{"compound": "rhombohedral BTO", "system": "Ag-on-Ba substitution", "method": "HSE06", "distance from the Ag atom to its nearest neighbour, O (charge +1) [Å]": 1.99, "displacement of the Ag atom from the lattice site (charge +1) [Å]": 1.39, "distance from the Ag atom to its nearest neighbour, O (charge -1) [Å]": 2.61, "displacement of the Ag atom from the lattice site (charge -1) [Å]": 0.22}
{"compound": "α-tellurium dioxide", "system": "Ag in an interstitial position", "method": "DD-RSH-CAM", "distance from the Ag atom to its nearest neighbour, O (charge +3) [Å]": 1.94, "distance from the Ag atom to its nearest neighbour, O (charge +2) [Å]": 2.03, "distance from the Ag atom to its nearest neighbour, O (charge +1) [Å]": 2.25, "distance from the Ag atom to its nearest neighbour, O (charge -1) [Å]": 2.21}
{"compound": "rutile germania", "space_group": "P4_2/mnm", "system": "Ag-on-Ge substitution", "method": "DD-RSH-CAM", "remark": "this charge state isn't settled", "distance from the Ag atom to its nearest neighbour, O (charge -2) [Å]": 2.07, "displacement of the Ag atom from the lattice site (charge -2) [Å]": 0.00}